{"formula": "Sc3PdGa2(101)", "sg": "P4/mmm", "case": "12.6 Å film", "xc": "r2SCAN+SOC", "theoretical energy band gap [eV]": 0.0}
{"formula": "HfMn2P2(100)", "sg": "I4/mmm", "case": "7.6 Å film", "xc": "DFT (LDA)", "theoretical energy band gap [eV]": 0.0}
{"formula": "BeZnMg6S8", "sg": "Amm2", "xc": "hybrid DFT (HSE06)", "theoretical energy band gap [eV]": 4.4}
{"formula": "Fe4Sb4SeS3", "sg": "P1", "xc": "MS-PBEl", "theoretical energy band gap [eV]": 0.9}
{"formula": "Bi5As3Te6", "sg": "Pm", "xc": "hybrid DFT (HSE06)", "theoretical energy band gap [eV]": 0.0}
{"formula": "Bi2S2Se", "sg": "R-3m", "case": "two-dimensional structure, 1 layer", "xc": "HSE06+D3", "theoretical energy band gap [eV]": 1.7}
{"formula": "Cs2Te3", "sg": "Cmc21", "xc": "DFT (r2SCAN)", "theoretical energy band gap [eV]": 0.8}
{"formula": "Ti3Ru4Al", "sg": "I4/mmm", "case": "(100) surface, 6.4 Å film", "xc": "r2SCAN+D3(BJ)-ATM", "theoretical energy band gap [eV]": 0.0}
{"formula": "Ga2BN2P", "sg": "Imm2", "xc": "HISS", "theoretical energy band gap [eV]": 2.6}
{"formula": "BaCaSn", "case": "(001)-oriented film, about 10 Å thick, with Mg for the outermost Ba", "xc": "rVV10", "theoretical energy band gap [eV]": 0.0}
{"formula": "BeZn3SeTe3(010)", "sg": "Cm", "case": "4.1 Å film", "xc": "HISS", "theoretical energy band gap [eV]": 4.1}
{"formula": "NaOsOCl4", "sg": "C2/m", "case": "two-dimensional structure, 1 layer", "xc": "rev-vdW-DF2", "theoretical energy band gap [eV]": 0.0}
{"formula": "Ca4MnHgO6", "sg": "C2/m", "xc": "DFT (LDA)", "theoretical energy band gap [eV]": 0.0}
{"formula": "Zr2PdZn2(100)", "sg": "P4/mbm", "case": "10.0 Å film", "xc": "hybrid DFT (HSE06)", "theoretical energy band gap [eV]": 0.0}
{"formula": "Zn5Te2SSe2", "sg": "P1", "xc": "hybrid DFT (HSE06)", "theoretical energy band gap [eV]": 2.4}
{"formula": "CsNiC2N2Br", "sg": "I4/mmm", "xc": "r2SCANh", "theoretical energy band gap [eV]": 2.9}
{"formula": "SrAgBi(11-20)", "sg": "P63mc", "case": "9.8 Å film", "xc": "DFT (r2SCAN)", "theoretical energy band gap [eV]": 0.2}
{"formula": "La3Rh2PtSn3(10-10)", "sg": "P-62m", "case": "19.4 Å film", "xc": "DFT (r2SCAN)", "theoretical energy band gap [eV]": 0.0}
{"formula": "TaRh3", "case": "(0001) film, about 11 Å thick, with Ni for the outermost Rh", "xc": "HSE12s", "theoretical energy band gap [eV]": 0.0}
{"formula": "MnSiGe", "sg": "Fmm2", "xc": "hybrid DFT (HSE06)", "theoretical energy band gap [eV]": 0.0}
{"formula": "Ti2VFe(110)", "sg": "P4/mmm", "case": "8.3 Å film", "xc": "hybrid DFT (HSE06)", "theoretical energy band gap [eV]": 0.0}
{"formula": "Ni3Si4(001)", "sg": "C2/m", "case": "17.9 Å film", "xc": "HISS", "theoretical energy band gap [eV]": 0.0}
{"formula": "Hf2PbC", "sg": "P63/mmc", "xc": "EV93", "theoretical energy band gap [eV]": 0.0}
{"formula": "BaCoSi2", "case": "(100)-oriented film, about 10 Å thick (on the ordered crystal's own axes), with Ca for the outermost Ba", "xc": "AM05", "theoretical energy band gap [eV]": 0.0}